First-principles data

1. MgIn$_2$SeS$_2$Te in #1: r2SCAN meta-GGA min. optical phonon freq. at Γ (imag. as negative) 64.63 cm⁻¹, average high-frequency dielectric constant 5.761, direction-averaged n(0) 2.400
2. Ba$_2$SrMn$_2$O$_8$ in #166, (0001)-plane biaxial strain: +1.5%: HSE12 cell volume per atom 15.3 Å3/atom
3. full-Heusler HfPd$_2$In: optB88-vdW cell volume per atom 17.9 Å3/atom
4. ordered In$_{0.5}$Ga$_{0.5}$Se in #166: PET-OMAD-S (machine-learned potential) elastic constant C$_{44}$ 22.60 GPa, Poisson's ratio (Voigt–Reuss–Hill average) 0.321, longitudinal wave speed c$_L$ in a polycrystal 3.532 km/s, polycrystalline transverse sound velocity 1.815 km/s, Debye temperature Θ$_D$ from the average sound velocity 214.3 K
5. RuIrNi$_2$Al$_4$ in #25: MS2 DOS near E$_F$ (about ±0.2 eV) 0.419 states/eV per atom
6. HfSnO4 in C2/c, +1.5% biaxial strain in the (100) plane, other dimensions held: HSE06 hybrid DFT calculated minimum direct energy gap 4.760 eV
7. Sc3Rh3Fe2CoCd3 in Imm2: HSE12s (remark: doubtful: it relaxed to a cell whose proportions differ from the given one's by over 8%) net spin moment 0.58 Bohr magnetons per atom
8. ω-Ti: HSE06 hybrid DFT DOS near E$_F$ (about ±0.2 eV) 0.469 states/eV per atom, avg. Fermi velocity v$_F$ 2.275 10⁵ m/s
9. Zn$_2$SnSiP$_4$ in #82: DFT (PBEsol) electron effective mass m* 0.39 m_e
10. Mg$_6$GeO$_8$ in #225: rigid-ion Morse (force field) cell volume per atom 10.1 Å3/atom
11. Sc$_2$YAlO$_6$ in #148: r2SCAN meta-GGA E$_f$ -3.62 eV/atom
12. La3Zr2N4 in P-3m1: HSE06 hybrid DFT DOS near E$_F$ (about ±0.2 eV) 0.334 states/eV per atom